First-principles data

At the r2SCAN+rVV10 level, the band of the Si-Cl stretch of Cl bonded to Si (one mode per cell) at the reacting site before the step Cl* + H* → HCl(g) (with both atoms from the first of two neighbouring top atoms that aren't dimerised (SiH-Cl and SiH-H); each site atom also has an outer H) on (2×1) Si(001) with H termination everywhere else (cell covering 2.4 square nanometres) shows an average interatomic distance in the bonds that stretch of 2.072 Å and a k∥ (Cartesian, interatomic, along the bond) of 13.7 eV/Å². At the rev-vdW-DF2 level, the band of the O-H stretch of OH bonded to Hf (the 2nd highest in wavenumber of 3 such; one mode per cell) at the reacting site before the step Hf-O-H* + GaMe3 → Hf-O-GaMe2* + CH4 (earlier: HfCl4 binds at O-H and loses Cl as HCl, then H2O replaces the grafted group's Cl with OH, releasing HCl (three times)) on low-cristobalite SiO2(101) (single-silanol coverage: 4.9 nm⁻²) (cell covering 1.6 square nanometres) shows an average interatomic distance in the bonds that stretch of 0.969 Å. According to r2SCAN+rVV10, the band of the antisymmetric N-H stretch of hydrogen-bonded NH2 bonded to Si (4 modes per cell) at the reacting site before the step N-H* + Hf(NMe2)4 → N-Hf(NMe2)3* + HNMe2 on β-Si3N4(10-10) with 4.5 NH2 and 4.5 NH per nm² (1.3 nm² cell) has an average interatomic distance in the bonds that stretch of 1.015 Å and a k∥ (Cartesian, interatomic, along the bond) of 40.3 eV/Å². At the GGA-PBEsol level, the band of the C-H stretch of CH2 bonded to two C (the 3rd highest in wavenumber of 3 such; one mode per cell) at the reacting site after the step Ru(EtCp)2 → C14H17Ru* + H* (Ru(EtCp)2 dissociates at a C-H bond of an ethyl's CH3) on (2×2)-O/Ir(111), 0.25 ML in fcc hollow sites (cell covering 1.0 square nanometres) (remark: the product may have lower forms) shows an average interatomic distance in the bonds that stretch of 1.123 Å. At the GGA-PBEsol level, the band of the O-H stretch of weakly hydrogen-bonded OH bonded to two Hf (one mode per cell) at the reacting site after the step O-H* + SiH3(NSi2H6) → O-SiH3* + disilazane on hydroxylated monoclinic HfO2(-111), with 2.3 terminal OH and 2.3 bridging OH per nm² (1.3 nm² cell) (remark: the product may have lower forms) shows an average interatomic distance in the bonds that stretch of 0.989 Å. According to r2SCAN+rVV10, the band of the Ru-C stretch of C bonded to O and Ru (one mode per cell) at the reacting site after the step CoCp(CO)2 → Co(C5H5)(CO)* + CO* on bare ruthenium (0001) substrate (cell covering 1.0 square nanometres) (remark: the product may have lower forms) has an average interatomic distance in the bonds that stretch of 1.872 Å and a k∥ (Cartesian, interatomic, along the bond) of 11.7 eV/Å². According to r2SCAN+rVV10, the band of the Ga-Cl stretch of Cl bonded to Ga (one mode per cell) at the reacting site after the step HfCl4 → HfCl3* + Cl* on bare GaN(10-10) (1.0 nm² cell) (remark: the product may have lower forms) has an average interatomic distance in the bonds that stretch of 2.192 Å and a k∥ (Cartesian, interatomic, along the bond) of 9.8 eV/Å². According to GGA-PBEsol, the band of the O-H stretch of OH bonded to Ga and In (mixed with the O-H stretch of OH bonded to two Zn; one mode per cell) at the reacting site after the step O-H* + O-SiH3* → (O)2SiH2* + H2 (earlier: SiH3(NiPr2) binds at O-H and loses NiPr2 as HNiPr2) on amorphous InGaZnO4 with 6.9 OH per nm² (1.2 nm² cell) (remark: one small patch, and a learned potential made the glass; the product may have lower forms) has an average interatomic distance in the bonds that stretch of 0.975 Å. According to r2SCAN+rVV10, the band of the symmetric N-C stretch of CH3 bonded to N (mixed with the bend of OH bonded to two Al; rock of CH3 bonded to N; one mode per cell) at the reacting site before the step O-H* + O-SiMe2(NMe2)* → (O)2SiMe2* + HNMe2 (earlier: SiMe2(NMe2)2 binds at O-H and loses NMe2 as HNMe2) on hydroxyl-terminated α-Al2O3(0001) (15.3 μ-OH/nm²) (cell covering 1.4 square nanometres) has an average interatomic distance in the bonds that stretch of 1.456 Å, a k∥ (Cartesian, interatomic, along the bond) of 20.2 eV/Å² and a relative weight of the specified vibration in the band of 41 %. According to r2SCAN+rVV10, the band of the symmetric Hf-N stretch of N bonded to two C and Hf (mixed with the rock of CH3 bonded to N; symmetric N-C stretch of CH3 bonded to N; one mode per cell) at the reacting site after the step Hf(NMe2)4 → Hf(NMe2)3* + NMe2* on p(2×2) buckled-dimer reconstruction of clean Ge(100) (cell covering 1.3 square nanometres) (remark: the product may have lower forms) has an average interatomic distance in the bonds that stretch of 1.997 Å, a k∥ (Cartesian, interatomic, along the bond) of 20.2 eV/Å² and a relative weight of the specified vibration in the band of 38 %. At the r2SCAN+rVV10 level, the band of the symmetric Si-C stretch of CH3 bonded to Si (one mode per cell) at the reacting site after the step SiMe3* → SiMe2* + Me* (earlier: SiMe3(NMe2) dissociates at its bond to NMe2) on bare aluminum (111) substrate (cell covering 1.1 square nanometres) (remark: the product may have lower forms) shows an average interatomic distance in the bonds that stretch of 1.920 Å, a k∥ (Cartesian, interatomic, along the bond) of 10.5 eV/Å² and a relative weight of the specified vibration in the band of 75 %. At the rev-vdW-DF2 level, the band of the C-C stretch of CH3 bonded to C (2 modes per cell) at the reacting site after the step ZnEt2 → ZnEt* + Et* on bare rhodium (111) substrate (cell covering 1.0 square nanometres) (remark: the product may have lower forms) shows an average interatomic distance in the bonds that stretch of 1.521 Å.